DFT results

* KBeSb (#129): HSE computed band gap 0.6 eV